We ran r2SCAN with HSE06 band edges on Ti2Ga3 in contact with Si (111) (remark: this method failed its lab check) and found that its barrier height Φ_Bn is 0.38 eV and its barrier height Φ_Bp is 0.74 eV.
We ran r2SCAN with HSE06 band edges on CrSi in contact with GaSb (100) (remark: this method failed a lab check: a barrier's change between two contacts on one III–V crystal; this method failed a lab check: a barrier's change between two nitrides or other such compounds on Si or Ge) and found that its barrier height Φ_Bn is 0.23 eV and its barrier height Φ_Bp is 0.31 eV.
We ran r2SCAN+rVV10 on I4/mcm Ir3Si(001) on Pcca BiGaO3(001) and found that its shortest film–substrate distance is 1.65 Å and its interfacial dipole is -0.47 eV.
We ran r2SCAN+rVV10 on I4/mmm Pt2Si(101) on P63/mmc MnTe(0001) (remark: this method failed a lab check: work of separation) and found that its interfacial work of separation is 1.13 J m-2.
When Pmmn Cu3Sn(001) on P312 SrGeTeO6(11-20) is calculated with r2SCAN+rVV10 with HSE06 band edges (remark: this method failed a lab check: a barrier's change between two metals on one substrate), the barrier height Φ_Bn is 1.61 eV and the barrier height Φ_Bp is 3.63 eV.
When LaTaO4 (100) on top of Cu3TaS4 (110) is calculated with r2SCAN+rVV10, the interfacial work of separation is 0.87 J m-2, the shortest film–substrate distance is 1.96 Å and the interfacial dipole is -1.02 eV.
When NdTe (100) on top of AuSn (10-11) is calculated with r2SCAN+rVV10, the interfacial work of separation is 1.50 J m-2, the shortest film–substrate distance is 3.16 Å and the ΔΦ (NdTe relative to AuSn) is -1.04 eV.
When NiAs in contact with BeTe (110) is calculated with DFT (r2SCAN), the interfacial energy is 1.09 J m-2.
When Pnma Sb2Se3(100) on Pm-3m KMnF3(110) is calculated with r2SCAN+rVV10 with HSE06 band edges, the ΔE_v (Sb2Se3 relative to KMnF3) is 0.90 eV and the ΔE_c (Sb2Se3 relative to KMnF3) is -2.84 eV.
When ZrGe (010) on top of TiO2 (101) [I41/amd] is calculated with r2SCAN+rVV10 (remark: this method failed a lab check: work of separation), the interfacial work of separation is 1.51 J m-2.
We ran r2SCAN+rVV10 on SrSn (111) on top of BaSrTi2O6 (100) [perovskite (110)] and found that its shortest film–substrate distance is 2.44 Å and its interfacial dipole is -0.35 eV.
When SrZr0.25Hf0.75O3/KTaO3 on SrZr0.25Hf0.75O3(001) is calculated with a dielectric-dependent hybrid+SOC (remark: this method failed a lab check: barrier for electrons), the ΔE_c (KTaO3 relative to SrZr0.25Hf0.75O3) is -2.208 eV.
We ran dielectric-dependent PBE0 on an amorphous SiZrO4/InGaSb2 stack (remark: a learned potential made the glass; this method failed its lab check) and found that its theoretical energy gap of the insulator is 7.308 eV.
We ran r2SCAN+rVV10 on Cmcm TiSi2(010) on Fm-3m Pd(100) and found that its interfacial work of separation is 4.61 J m-2, its shortest film–substrate distance is 2.29 Å and its ΔΦ (TiSi2 relative to Pd) is -0.96 eV.
We ran DFT (r2SCAN) on crystalline V3MoC4 on amorphous ZrO2, with 2 interfacial O atoms per nm² (remark: a learned potential made the glass; this method failed its lab check) and found that its effective workfunction Φ_eff is 3.856 eV.
When P63/mmc Ru(0001) on I-42d CdSnP2(110) is calculated with r2SCAN+rVV10 (remark: this method failed a lab check: work of separation), the interfacial work of separation is 2.91 J m-2.
When the WSSe monolayer (S side down)/RhTe2 interface is calculated with r2SCAN+rVV10, the rigid work of separation is 0.304 J m-2, the monolayer–substrate separation is 3.362 Å, the contact work function is 5.195 eV and the ΔE_vac on adding the sheet is -0.985 eV.
When TaC on AlGaAs2(001) is calculated with DFT (r2SCAN), the interfacial energy is 1.34 J m-2.
We ran r2SCAN+rVV10 on Re(0001) on Zr-ended SrZrO3(101) (orthorhombic perovskite structure) and found that its equilibrium interfacial distance d_0 is 2.20 Å.
We ran r2SCAN with HSE06 band edges on NbPt2 on ZnTe(001) (remark: this method failed its lab check) and found that its barrier height Φ_Bn is 1.34 eV and its barrier height Φ_Bp is 0.62 eV.
When Pt3Sn in contact with GaP (100) is calculated with r2SCAN with HSE06 band edges (remark: this method failed its lab check), the barrier height Φ_Bn is 1.31 eV and the barrier height Φ_Bp is 0.92 eV.
We ran a dielectric-dependent hybrid+SOC on SrZr0.5Ti0.5O3/LaScO3 on SrZr0.5Ti0.5O3(001) and found that its ΔE_v (SrZr0.5Ti0.5O3 relative to LaScO3) is -0.155 eV, its theoretical energy gap of SrZr0.5Ti0.5O3 is 4.598 eV and its theoretical energy gap of LaScO3 is 6.190 eV.
We ran r2SCAN with HSE06 band edges on crystalline Ni on amorphous HfO2 (remark: a learned potential made the glass; doubtful) and found that its barrier height Φ_Bp is 3.555 eV.
We ran r2SCAN+rVV10 on Fe3Al2Si4 (010) on top of NbB2 (10-11) and found that its interfacial work of separation is 2.47 J m-2, its shortest film–substrate distance is 2.03 Å and its ΔΦ (Fe3Al2Si4 relative to NbB2) is -0.65 eV.
When Mo (110) on delafossite-type PtCoO2 (01−12) is calculated with r2SCAN+rVV10 (remark: this method failed its lab check), the interfacial work of separation is 3.87 J m-2, the work of adhesion W_ad (at most 2γ_metal) is 3.87 J m-2 and the contact angle is 81 degrees.
When PdCoO2 (0001) on top of SiS2 (100) is calculated with r2SCAN+rVV10, the shortest film–substrate distance is 2.19 Å and the interfacial dipole is -0.50 eV.
We ran DFT (r2SCAN) on Mo5Si3 in contact with AlAs (110) and found that its interfacial energy is 1.75 J m-2.
When MgSc2S4 (110) on top of Ga2AsP (112) [zincblende (110)] is calculated with r2SCAN+rVV10, the interfacial work of separation is 0.66 J m-2, the shortest film–substrate distance is 2.35 Å and the interfacial dipole is -0.44 eV.
When Mg (0001) on TaN-terminated ε-Fe2N-type Ta2N (−12−11) is calculated with r2SCAN+rVV10, the interfacial work of separation is 2.49 J m-2, the work of adhesion W_ad (at most 2γ_metal) is 1.33 J m-2, the contact angle is 0 degrees and the equilibrium interfacial distance d_0 is 2.21 Å.
We ran r2SCAN+rVV10 on PtGe (001) on top of FeS2 (100) and found that its shortest film–substrate distance is 2.29 Å and its interfacial dipole is -0.10 eV.
When P-6m2 WC(10-10) on Fm-3m BaO(100) is calculated with r2SCAN+rVV10 with HSE06 band edges (remark: this method failed a lab check: a barrier's change between two metals on one substrate), the barrier height Φ_Bn is 2.51 eV and the barrier height Φ_Bp is 0.71 eV.
We ran r2SCAN+rVV10 with HSE06 band edges on Rh (111) on ZrO2 (111) (baddeleyite type) and found that its barrier height Φ_Bn is 1.91 eV.